Simulation summary

MoWS$_{3}$Te, 2D form, strained +1.6% along both in-plane axes | GLLB-SC | CBM effective mass 0.38 m₀
rhombohedral NbBiPb$_{2}$O$_{6}$ in R3, No. 146 | rev-vdW-DF2 | CBM effective mass 0.90 m₀
PbMg2Se2Te in Immm | GGA-PBEsol | CBM effective mass 0.30 m₀
rhombohedral LaBa$_{2}$SbO$_{6}$ in R$\bar{3}$, No. 148, ε$_{biax}$ = -1.5% in the (0001) plane, all other strains zero | GGA-PBEsol | CBM effective mass 0.64 m₀
SrWO4 in P2/c, -1.5% uniaxial strain along [001] | mBEEF (remark: doubtful) | CBM effective mass 2.97 m₀
orthorhombic CdAu$_{2}$GeS$_{4}$ in Pmn2$_{1}$, No. 31, (100)-plane biaxial strain: +1.6% | GGA-PBEsol | CBM effective mass 0.40 m₀
hexagonal CsPbCO$_{3}$H in P$\bar{6}$m2, No. 187, at a pressure of 4.5 GPa | GLLB-SC (remark: doubtful) | CBM effective mass 0.22 m₀
tetragonal CrSrLi$_{2}$O$_{4}$ in I$\bar{4}$2m, No. 121 | AM05+U | CBM effective mass 2.16 m₀
triclinic C$_{12}$H$_{4}$N$_{2}$Te$_{2}$ in P$\bar{1}$, No. 2 | rVV10 | CBM effective mass 1.49 m₀
C10Br8N2 in P21/c | DFT-LDA | CBM effective mass 2.34 m₀
rhombohedral Pb$_{4}$Mg$_{3}$S$_{3}$Se$_{4}$ in R3m, No. 160 | DFT-LDA (remark: doubtful: the gap is so narrow that the bands may be inverted) | CBM effective mass 0.28 m₀
K4Au2PBi in Amm2 | LMBJ | CBM effective mass 0.45 m₀
cubic BaKAs in F$\bar{4}$3m, No. 216 | SOGGA | CBM effective mass 0.23 m₀
tetragonal Al$_{2}$LuLaO$_{6}$ in P4/mmm, No. 123, at a pressure of 12 GPa | HSE | CBM effective mass 0.44 m₀
monoclinic InTlK$_{2}$Sb$_{2}$ in Cm, No. 8 | r²SCAN (remark: doubtful: the gap is so narrow that the bands may be inverted) | CBM effective mass 0.17 m₀
C4H6N4O3S2 in P-1, at 2 GPa | rVV10 (remark: doubtful: the cell isn't fully relaxed) | CBM effective mass 2.47 m₀
TlGeSbBr6 in P312 | HSE12s | CBM effective mass 0.43 m₀
spinel CdY$_{2}$S$_{4}$ in Fd$\bar{3}$m, No. 227 | revTPSS | CBM effective mass 0.23 m₀
rhombohedral Mg$_{3}$BeS$_{2}$Se$_{2}$ in R3m, No. 160, (10$\bar{1}$0)-plane biaxial strain: -2.25% | GGA-PBEsol | CBM effective mass 0.25 m₀
LaBiCu2O4 in P-3m1 | WC | CBM effective mass 0.86 m₀
LiAlSiGeO6 in P2, +1% biaxial strain in the (010) plane, other dimensions held | LAK | CBM effective mass 0.50 m₀
carbon dioxide-III, at a pressure of 6 GPa | HSE06+D3 | CBM effective mass 1.15 m₀
tetragonal HoSb$_{2}$O$_{4}$Cl in P4/mmm, No. 123 | r²SCAN | CBM effective mass 0.28 m₀
monoclinic C$_{14}$H$_{10}$Br$_{2}$ in P2$_{1}$/c, No. 14 | r²SCAN+D3(BJ) | CBM effective mass 2.68 m₀
triclinic GaAlNa$_{2}$SSe$_{3}$ in P1, No. 1 | WC | CBM effective mass 0.24 m₀
rhombohedral MnCd$_{3}$Te$_{4}$ in R3m, No. 160 | AM05 | CBM effective mass 0.07 m₀
monoclinic CdCu$_{4}$Si$_{2}$S$_{7}$ in C2, No. 5 | GGA-PBEsol | CBM effective mass 0.18 m₀
rhombohedral SbInF$_{6}$ in R$\bar{3}$, No. 148, ε$_{biax}$ = -2.25% in the (0001) plane, all other strains zero | GGA-PBEsol (remark: doubtful) | CBM effective mass 0.63 m₀
hexagonal CdCaPH in P6$_{3}$mc, No. 186, (0001)-plane biaxial strain: -2% | HSE | CBM effective mass 0.44 m₀
ScCuS2 in R-3m | GGA-PBEsol | CBM effective mass 0.64 m₀
alpha-SnSe in Pnma, +2.25% shear strain between [100] and [001] | SG4 | CBM effective mass 0.18 m₀
C7H5NS5 in P-1 | rVV10 | CBM effective mass 1.26 m₀